- Y3Au4Ga7 (Immm): r²SCAN formation energy per atom -0.64 eV per atom
- Ba3MgSn3 (C2/m): r²SCAN formation energy per atom -0.75 eV per atom
- TiTa3N4 (Pm-3m): r²SCAN formation energy per atom -1.24 eV per atom
- RbPO2F2 (Pnma): PBEsol formation energy per atom -2.55 eV per atom
- BaPtSi (P213): r²SCAN formation energy per atom -1.08 eV per atom
- Mg3SeS2 (Cc): r2SCAN+rVV10 formation energy per atom -1.58 eV per atom
- cubic diamond (C): r2SCAN+rVV10 formation energy per atom 0.07 eV per atom [experiment: formation enthalpy 1.895 kJ/mol (diamond, 298 K, relative to graphite)]
- Zn4B6O13 (I-43m): r²SCAN formation energy per atom -2.29 eV per atom
- spinel CuRh2Se4: r²SCAN formation energy per atom -0.48 eV per atom
- ZnSnNb2O8 (C2/c): r²SCAN formation energy per atom -2.45 eV per atom
- β-BeO: r²SCAN formation energy per atom -2.96 eV per atom [experiment: BeO (α, P63mc): formation enthalpy -145.4 kcal/mol, or -3.153 eV/atom (298 K)]
- hcp Sc (P63/mmc): r²SCAN formation energy per atom 0.00 eV per atom